DFT results

Q: What does PBEsol give for TaSi in I41md?
A: The volume is 17 Å³/atom.

Task: estimate the PBEsol result for KBa2TlI6 in R3.
Answer: volume 50 Å³/atom

Task: estimate the MACE-MPA-0 (machine-learned potential) result for PbZn4S2Se3 in R3m.
Answer: volume 25 Å³/atom

Task: estimate the HSE06 result for TiTaCu2 in P2/m.
Answer: volume 15 Å³/atom

Task: estimate the PET-OMat-S (machine-learned potential) result for InGa4As5 in R3m.
Answer: volume 25 Å³/atom

Q: What does HSE06 give for Rh4Sn3Pb5 in P-43m?
A: The volume is 23 Å³/atom.

Task: estimate the MACE-MPA-0 (machine-learned potential) result for W8AlC3 in P422.
Answer: volume 13 Å³/atom

Task: estimate the rVV10 result for In2IClBr4 in P1.
Answer: volume 33 Å³/atom